First-principles data

## Ac1 Dy1 Si1 (space group Pnma)
DFT (r2SCAN) results
remark: 4f moments left out
net spin moment: 0.00 μ_B/atom

## In1 Na1 O8 Te2 (space group C2/m)
DFT (r2SCAN) results
net spin moment: 0.00 μ_B/atom

## Li2MgPb (space group F-43m)
DFT (r2SCAN) results
net spin moment: 0.00 μ_B/atom

## GeSe (space group Cmc21)
r²SCAN+D4 results
net spin moment: 0.00 μ_B/atom

## B2 Ce1 Os2 (space group I4/mmm)
DFT (r2SCAN) results
net spin moment: 0.00 μ_B/atom

## CeBi2O4S (space group P4/mmm)
r²SCAN+U results
net spin moment: 0.00 μ_B/atom

## Ba1 Cu1 La1 O4 (space group P4/nmm)
DFT (r2SCAN) results
net spin moment: 0.00 μ_B/atom

## Ge1 Se4 Zn2 (space group I-42m)
r²SCAN+rVV10 results
net spin moment: 0.00 μ_B/atom

## Br5 K1 Sr2 (space group I4/mcm)
DFT (r2SCAN) results
net spin moment: 0.00 μ_B/atom

## anti-PbO-type cobalt monoselenide
DFT (r2SCAN) results
net spin moment: 0.00 μ_B/atom

## Cu1 K1 Mn2 O6 (space group P-31m)
r²SCAN+U results
remark: the magnetic order is undecided
net spin moment: 0.40 μ_B/atom

## Ba1 La3 Sn2 (space group P4/nmm)
DFT-PBE results
net spin moment: 0.05 μ_B/atom

## Cs3MgCl5 (space group I4/mcm)
DFT (r2SCAN) results
net spin moment: 0.00 μ_B/atom

## Ca1 Si1 Sr1 (space group Pnma)
DFT (r2SCAN) results
net spin moment: 0.00 μ_B/atom

## Al1 Cs3 O3 (space group C2/m)
DFT (r2SCAN) results
net spin moment: 0.00 μ_B/atom

## Hg2Zr5N4 (space group R-3m)
DFT (r2SCAN) results
net spin moment: 0.00 μ_B/atom